Calculated properties

compound & symmetry & method & result \\
\hline
Ti4Ta2Sn3C3 & C2/c & r2SCAN & mean Bader charge (Ti) 1.48 e; mean Bader charge (Ta) 1.36 e; mean Bader charge (Sn) -0.82 e; mean Bader charge (C) -2.06 e \\
AgBiTe₂ & R3̄m, no. 166 & r2SCAN+rVV10 & interband ε2 (3 eV) 16; interband ε2 (5 eV) 1.5 \\